Calculated properties

Calculations on HgZn₃Se₄ in Pmm2 with r2SCAN+rVV10 yield a volume of 24 Å³/atom.